{"compound": "a-InGaZnO₄ (cooling rate 270 K/ps)", "system": "O atom (bonded to 2 Ga and 1 Zn; 2.79 Å from the defect) at interstitial H (charge -1; as H on metal; nearest metals Ga at 1.6 Å, Ga at 2.3 Å, In at 2.5 Å, Ga at 3.0 Å and Ga at 3.2 Å)", "method": "LAK on r²SCAN geometries", "remark": "such values missed their lab check; a learned potential made the glass; usually not the lowest form at this charge", "nuclear quadrupole coupling constant C_Q of ¹⁷O [MHz]": 5.12}